The ligand transfer F* + SnCl2 → Cl* + SnFCl, which hands Cl to a top Si atom (originally bonded to 3 O and 1 F) on (101) surface of α-cristobalite SiO2 with 4.9 F/nm² (1.63 nm² cell) was studied in r2SCAN+rVV10 (remark: this method missed its lab check on barriers; a lower path may exist), where its forward activation barrier starting from the adsorbed reactant equals 1.24 eV, its TS energy relative to separated reactants equals 0.69 eV, its Ea,rev (from the adsorbed products) equals 0.47 eV and its max_(i<j) (Ej − Ei) along the reaction path, including desorption equals 1.33 eV.
The reaction O-H* + Sn(NMe2)4 → O-Sn(NMe2)3* + HNMe2 (first ligand exchange) on hydroxylated monoclinic HfO2(-111) with 2.3 singly coordinated (terminal) OH, 2.3 bridging OH and 2.3 H2O per nm² (1.31 nm² cell) was studied in RPBE//r2SCAN+rVV10 (remark: r2SCAN+rVV10 missed its lab check on barriers; a barrierless path may exist), where its surface reaction barrier from the adsorbed reactant, E_act equals 0.13 eV, its transition state energy with respect to the isolated reactants equals 1.04 eV and its activation energy of the reverse reaction starting from the adsorbed products equals 0.12 eV.
Within HSE06-D3(BJ)//r2SCAN+rVV10 with a ωB97M-V cluster correction, the etch step (*Si)3SiBr + MeOH(g) → (*Si)3Si(OCH3) + HBr(g) (MeOH replacing Br) on Br-terminated Si(111) (one Br per surface Si atom) (1.15 nm² cell) (remark: r2SCAN+rVV10 missed its lab check on barriers) is found to have an E(TS) − E(adsorbed reactants) of 2.55 eV, a barrier height relative to the separated reactants of 2.33 eV, a reverse barrier height measured from the adsorbed product state of 2.40 eV and a ΔE_overall (maximum of later-state minus earlier-state energy, incl. desorption) of 2.55 eV.
The reaction O-H* + Hf(NEtMe)4 → O-Hf(NEtMe)3* + HNEtMe (first ligand exchange) on chlorinated α-Al2O3(0001), with 5.1 terminal Cl and 5.1 bridging OH per nm² (1.37 nm² cell) was studied in HSE06-D3(BJ)//r2SCAN+rVV10 (remark: r2SCAN+rVV10 missed its lab check on barriers; other bonds change too), where its activation energy from an intermediate equals 2.04 eV, its transition state energy with respect to the isolated reactants equals 0.54 eV and its reverse reaction barrier measured from an intermediate equals 2.95 eV.
The reaction NH2* + H* → NH3(g) (recombinative desorption) at two neighbouring top atoms (In-NH2 and In-H) on H-terminated InN(0001) apart from the reaction site (H on three top atoms in four, 1.30 nm² cell) was studied in rev-vdW-DF2//r2SCAN+rVV10 (remark: r2SCAN+rVV10 missed its lab check on barriers; the surface rearranged as it relaxed), where its activation barrier equals 1.13 eV.
Within rev-vdW-DF2//r2SCAN+rVV10, the ligand transfer F* + TiCl4 → Cl* + TiFCl3, which hands Cl to a top Sn atom (originally bonded to 6 F; already with 1 Cl in place of as many F) on SnF4(001) slab (1.65 nm² cell) (remark: r2SCAN+rVV10 missed its lab check on barriers; a lower path may exist; the saddle may be that of another motion) is found to have a forward activation barrier starting from the adsorbed reactant of 0.39 eV, a TS energy relative to separated reactants of 0.14 eV and an Ea,rev (from the adsorbed products) of 0.10 eV.
Within RPBE//r2SCAN+rVV10, the etch step (*Ge)(*GeH)2Ge(NH2) + HCl(g) → (*Ge)(*GeH)GeCl(NH2) + *GeH2 (HCl breaking the Ge-Ge chain bond) on Ge(110), with one H on each top Ge atom (1.36 nm² cell) (remark: r2SCAN+rVV10 missed its lab check on barriers; a higher saddle may lie on the way; a proton is already shared or passed in the adsorbed state) is found to have an E(TS) − E(adsorbed reactants) of 2.03 eV.
The etch step (*Ge)(*Si)(*SiF)GeF + HF(g) → (*Si)(*SiF)GeF2 + *GeH (HF breaking the Ge-Ge back bond) on (100) surface of Si0.5Ge0.5 in the 2×1 reconstruction with one F at each end of every dimer (at the Ge that starts bonded to F at 1.75, Si at 2.40, Si at 2.47 and Ge at 2.43 Å, whose 2.43 Å bond breaks, 1.22 nm² cell) was studied in r2SCAN+rVV10 (remark: this method missed its lab check on barriers; one random arrangement of the alloy), where its E(TS) − E(adsorbed reactants) equals 1.73 eV, its barrier height relative to the separated reactants equals 1.17 eV and its Ea,rev equals 0.99 eV.
Within ωB97M-V//r2SCAN+rVV10, the ligand transfer O* + BF3 → O-BF2* + F*, which hands F to a top Zr atom (originally bonded to 6 O) on bare monoclinic ZrO2(-111) (1.33 nm² cell) (remark: not checked against measurements; a higher saddle may lie on the way; the ligand ends on another atom; the saddle covers only a later part of the step) is found to have a forward activation barrier starting from the adsorbed reactant of 0.28 eV and a TS energy relative to separated reactants of -2.26 eV.
Within r2SCAN+rVV10, the reaction Si-H + NH3 → Si-NH2 + H2 of one molecule with one Si-H bond in silicon (amorphous, hydrogenated, 10 at.% H, cell formula H12Si108) (at one 1.5 Å bond picked as typical, with the attacked Si bonded to H at 1.50, Si at 2.33, Si at 2.35 and Si at 2.48 Å, and the leaving H to 1 Si) (remark: barely checked against measurements; a learned potential made the glass; other bonds change too; probably about 0.2 eV too low, to judge by coupled cluster on molecules; the highest of 2 saddles; the molecule is no longer intact at the start) is found to have a transition-state energy above the molecule's lowest state beside the bond of 0.51 eV.
The etch step (*N)2(*NH)TiF + HF(g) + H2O(g) → (*N)2TiF2···*NH2 + H2O(g) (HF adding across the Ti-N back bond (to *NH), with H2O as the proton's relay; Ti in place of the reacting Si atom) on β-Si3N4(0001) with 6.0 NH2 and 6.0 NH per nm² (1.50 nm² cell) was studied in r2SCAN+rVV10 (remark: this method missed its lab check on barriers; a lower path may exist), where its E(TS) − E(adsorbed reactants) equals 0.97 eV.
Within r2SCAN+rVV10, the etch step *Ga + *OH + HCl(g) + H2O(g) → *Ga-Cl + H2O(g) + H2O(g) (HCl turning OH into H2O, with H2O as the proton's relay) on GaN(0001) (0.75 ML OH + 0.25 ML H2O, occupying all Ga top sites) (1.05 nm² cell) (remark: not checked against measurements; a barrierless path may exist; the polar slab has an unscreened field; the saddle may be that of another motion; the surface is metastable, as it has a lower form) is found to have an activation barrier from an intermediate of 0.63 eV, a TS energy relative to separated reactants of -1.02 eV and an Ea,rev (from an intermediate) of 0.57 eV.
Within PBE0-D3(BJ) on r2SCAN+rVV10 geometries, the reaction Ge-Ge + H2S → Ge-SH + H-Ge of one molecule with one Ge-Ge bond in non-crystalline GeSe (at the bond with the lowest transition state found) (remark: barely checked against measurements; a learned potential made the glass; probably about 0.2 eV too low, to judge by coupled cluster on molecules) is found to have a transition-state energy above the molecule's lowest state beside the bond of 0.50 eV.
The reaction O-H* + O-In(acac)2* → (O)2In(acac)* + Hacac (later ligand exchange; following O-H* + In(acac)3 → O-In(acac)2* + Hacac; the grafted In is bonded to one O and one OH of the surface) on hydroxylated In2O3 (bixbyite) (111), 3.4 bridging OH/nm^2 (1.78 nm² cell) was studied in RPBE//r2SCAN+rVV10 (remark: r2SCAN+rVV10 missed its lab check on barriers; a higher saddle may lie on the way; may be largely strain), where its activation barrier equals 2.17 eV, its activation energy of the reverse reaction starting from the adsorbed products equals 0.32 eV and its ΔE‡_overall, largest rise from any state to a subsequent one, desorption step included equals 2.17 eV.